## chlorinated monoclinic HfO2(-111), with 9.2 Cl per nm², reaction Hf(dmae)2* + 2 Cl* → Hf vacancy + HfCl2(dmae)2(g) (dmae = 2-dimethylaminoethoxide) at a top Hf atom (originally bonded to 4 O and 3 Cl), 1.31 nm² cell
ωB97M-V//r²SCAN+rVV10 results
remark: not checked against measurements; includes the strain of a crowded layer; may include a rearrangement of the surface
desorption energy of the etching product: 2.35 eV

## fluorinated α-Al2O3(0001), with 10.2 F per nm², reaction AlI3* → Al vacancy + AlI3(g) at a top Al atom (originally bonded to 3 F and 3 O), in a rebuilt form of the surface, 1.37 nm² cell
ωB97M-V//r²SCAN+rVV10 results
remark: not checked against measurements; a state may be metastable; the starting site has a lower form; the surface has many rebuilt forms, and lower ones may exist
desorption energy of the etching product: 3.59 eV

## β-Ga₂O₃ (010), clean surface, reaction Ga(Me2amd)3* + 3 H* (on O) → Ga vacancy holding 3 H + Ga(Me2amd)3(g) (Me2amd = N,N'-dimethylacetamidinate) at a top Ga atom (originally bonded to 3 O), 1.37 nm² supercell
r²SCAN+rVV10 results
remark: not checked against measurements; a state may be metastable; crowded by its periodic images; the surface is metastable, as it has a lower form
desorption energy of the etching product: 5.07 eV

## Ir(111) with one atom added on the surface, reaction IrCl2(CO)* → IrCl2(CO)(g) at the added Ir atom (originally bonded to 3 Ir), 1.59 nm² supercell
r²SCAN+rVV10 results
remark: not checked against measurements; a state may be metastable
desorption energy of the etching product: 4.33 eV

## δ-ZnCl2(100), reaction Zn(CH3)2* → Zn vacancy + Zn(CH3)2(g) at a top Zn atom (originally bonded to 4 Cl), 1.82 nm² cell
rev-vdW-DF2//r²SCAN+rVV10 results
remark: not checked against measurements; a state may be metastable
desorption energy of the etching product: 0.93 eV

## GaF₃(011̄2) (5-fold-coordinated site), reaction Ga(PMe3)* + 3 F* → Ga vacancy + GaF3(PMe3)(g) at a top Ga atom (originally bonded to 5 F), 2.01 nm² supercell
HSE06-D3(BJ)//r²SCAN+rVV10 results
remark: not checked against measurements
desorption energy of the etching product: 4.98 eV

## F-terminated bixbyite In₂O₃(111) (3.4 F nm⁻²), reaction In(Me2amd)* + 2 F* → In vacancy + InF2(Me2amd)(g) (Me2amd = N,N'-dimethylacetamidinate) at a top In atom (originally bonded to 3 O and 3 F), 1.78 nm² supercell
RPBE//r²SCAN+rVV10 results
remark: not checked against measurements; a state may be metastable
desorption energy of the etching product: 2.13 eV

## HfF₄ (100), reaction Hf(OCH3)4* → Hf vacancy + Hf(OCH3)4(g) at a top Hf atom (originally bonded to 6 F), 1.52 nm² supercell
ωB97M-V//r²SCAN+rVV10 results
remark: not checked against measurements; a state may be metastable
desorption energy of the etching product: 4.37 eV

## ScF3(100) at its fivefold site, reaction ScCl* + 2 F* → Sc vacancy + ScF2Cl(g) at a top Sc atom (originally bonded to 5 F), 1.62 nm² cell
RPBE//r²SCAN+rVV10 results
remark: not checked against measurements; the vacancy's form may be peculiar to r2SCAN+rVV10
desorption energy of the etching product: 4.45 eV

## CoCl₂(101̄4) surface with one added formula unit of CoCl₂, reaction Co(py)* + 2 Cl* → CoCl2(py)(g) (py = pyridine) at the added Co atom (originally bonded to 4 Cl), 1.49 nm² supercell
HSE06-D3(BJ)//r²SCAN+rVV10 results
remark: not checked against measurements
desorption energy of the etching product: 2.13 eV

## MnCl₂ (101̄4), reaction Mn(CH3)* + Cl* → Mn vacancy + MnCl(CH3)(g) at a top Mn atom (originally bonded to 5 Cl), 1.58 nm² supercell
RPBE//r²SCAN+rVV10 results
remark: not checked against measurements
desorption energy of the etching product: 0.50 eV

## InF₃ (011̄2), reaction InI* + 2 F* → In vacancy + InF2I(g) at a top In atom (originally bonded to 6 F), 1.17 nm² supercell
rev-vdW-DF2//r²SCAN+rVV10 results
remark: not checked against measurements
desorption energy of the etching product: 3.93 eV